Simulation summary

Within LDA, CrTi2Hf3N6 (Pm, no. 6) is found to have a magnetic moment of 0.1 μB per atom.
ReMoSe4 (P-6m2, no. 187) was studied in PBE, where its magnetic moment equals 0.0 μB per atom.
Within vdW-DF-C09, OsZrPbSrO6 (I-4, no. 82) is found to have a magnetic moment of 0.2 μB per atom.
Within optB88-vdW, MnRu2Co (Imm2) is found to have a magnetic moment of 1.1 μB per atom.
Pd5PtMn2 (P4/mmm, no. 123) (+1.6% (110) biaxial strain) was studied in LDA, where its magnetic moment equals 1.1 μB per atom.
Within PBEsol, ordered NaMnP0.5As0.5 (P4mm, no. 99) is found to have a magnetic moment of 0.0 μB per atom.
Co7AuIn4 (P2/m) was studied in WC, where its magnetic moment equals 0.6 μB per atom.
Within PBE, TiTaO4 (I-4m2) (+3% uniaxial strain along [100], other dimensions held) is found to have a magnetic moment of 0.1 μB per atom.
Within PBEsol+U, FeLi2P2S6 (P312, no. 149) (+0.5% (0001) biaxial strain) is found to have a magnetic moment of 0.4 μB per atom.
Within PBE+U, Ni4Cr3MgO12 (Im-3, no. 204) is found to have a magnetic moment of 0.6 μB per atom.
Within HSE06@PBE, RuLaSrBaO6 (R3, no. 146) is found to have a magnetic moment of 0.3 μB per atom.
PtMn2Fe (Pmmm, no. 47) was studied in PBE (remark: not the ground state), where its magnetic moment equals 0.0 μB per atom.